Computed values

At the GGA-PBEsol level, Ca3GeO5 [P-43m] (biaxially strained by -1.5% in the (001) plane, cell otherwise fixed) (remark: doubtful) shows a directional harmonic mean hole mass ⟨1/mh*⟩⁻¹ of 1.890 m₀.
At the SCAN level, Na2GaI3 [C2/m] (C2/m-type ordering) (remark: doubtful: it includes the strain energy of another functional's geometry) shows an energy relative to the ordered Immm structure of 1.818 meV/atom.